Computed values

When ZrMoI2Br4 [C2/m] is calculated with r2SCAN+U, the max. atomic moment is 1.68 Bohr magnetons, the saturation magnetisation μ_0M_s is 0.08 T and the energy change from FM to the most stable non-FM ordering is 1 meV per magnetic atom.
When LiRuWO6 [P-42_1m] (transition: Néel) is calculated with PBE force theorem, the θCW (magnetic force theorem) is -222 K, the energy width of the spin-wave dispersion within the force-theorem approach is 112 meV and the magnon speed vm (force theorem) is 35.9 km s⁻¹.